Rb2PdTe [Cmcm] by HSE -> magnetic moment 0.00 μB per atom